First-principles data

Crystal, Theory, Remark, Result
tetragonal MgSiAs2(110)/tetragonal AgGaSe2(110) interface, r2SCAN+rVV10, -, work of separation 1.34 J/m²; shortest distance across 2.35 Å; interface dipole -0.21 eV
tetragonal BaCu2O2(001)/monoclinic Gd3BiO3(100) interface, r2SCAN+rVV10, -, work of separation 1.41 J/m²; shortest distance across 1.96 Å; interface dipole -1.33 eV
SiGe(001) covered by Pb, DFT (r2SCAN), -, interface energy 0.69 J/m²
"PbTi0.75Sn0.25O3/Ag0.5K0.5NbO3 heterojunction, strained to AgTaO3 (001)", a dielectric-dependent hybrid + SOC, -, hole barrier from the first layer into the second 0.579 eV; calculated first layer's gap 2.571 eV; calculated second layer's gap 2.677 eV
rhombohedral B13C2(0001)/rhombohedral AlF3(0001) interface, r2SCAN+rVV10, this method failed a lab check: work of separation, work of separation 1.50 J/m²
Tl(0001) on Ta-ended Ta2N(0001) (ε-Fe2N structure), r2SCAN+rVV10, -, work of separation 2.26 J/m²; work of adhesion (at most twice the metal's surface energy) 0.94 J/m²; contact angle 0 degrees; spacing 2.51 Å
Aem2 Ta3S2(010) on R-3m Sr3V2O8(01-12), r2SCAN+rVV10, this method failed a lab check: work of separation, work of separation 0.66 J/m²
"P-4m2 InGaP2(112) [zincblende (110)] on P-4m2 AlGaAs2(100) [zincblende (110)], fit 3", r2SCAN+rVV10 with dielectric-dependent hybrid r2SCAN band edges, not checked against measurements, valence offset (film less substrate) -0.09 eV; conduction offset (film less substrate) -0.05 eV
"film of tetragonal ZnGeAs2(100) on tetragonal CdSnP2(100), fit 2", r2SCAN+rVV10 with HSE06 band edges, not checked against measurements, valence offset (film less substrate) 0.45 eV; conduction offset (film less substrate) 0.27 eV
Fm-3m Ba2MgWO6(100) on C2/m Al2O3(100), r2SCAN+rVV10 with HSE06 band edges, -, valence offset (film less substrate) -0.29 eV; conduction offset (film less substrate) -2.64 eV
tetragonal Ba2ZnN2(110)/cuprite Cu2O(110) interface, r2SCAN+rVV10, -, work of separation 1.87 J/m²; shortest distance across 1.86 Å; interface dipole -1.53 eV
tetragonal TaP(101)/rhombohedral CuGaO2(11-20) interface, r2SCAN+rVV10, this method failed a lab check: work of separation, work of separation 1.98 J/m²